DFT results

1. (100)-oriented MnLi₂TeO₆ surface (space group C2), 9.5 Å thin film: HSE06 mean distance to the nearest neighbour 1.863 Å, distance between the film's outermost nuclei 9.390 Å, shortest distance between two atoms 1.636 Å
2. Sc2NO (space group C2/c), (001) surface, 11.1 Å film: WC (remark: doubtful: it includes the strain energy of another functional's geometry) surface energy 1.48 J/m2
3. Nb3Si2 (space group P4/mbm), Cd substituting for Si, 1 in 12: r²SCAN density of states within about 0.4 eV of the Fermi level 0.502 states/eV per atom
4. Ni4PdAlGa2 (space group P4/mmm): WC (remark: doubtful: it includes the strain energy of another functional's geometry) energy of mixing from Ni4PdAl3 and Ni4PdGa3 in the P4/mmm structure -5.945 meV/atom
5. Rh2PtIn (space group I4/mmm): vdW-DF-cx density of states within about 0.4 eV of the Fermi level 1.108 states/eV per atom
6. MgNiP (space group P4/nmm): MACE-MPA-0 (machine-learned potential) volume 14.2 Å³/atom
7. Zn₃Mg₂Se₅ (space group I4̄m2): HISS theoretical smallest direct gap 3.179 eV
8. In₂NiPd (space group Fm3̄m): TM (remark: doubtful: it includes the strain energy of another functional's geometry) formation energy -0.35 eV/atom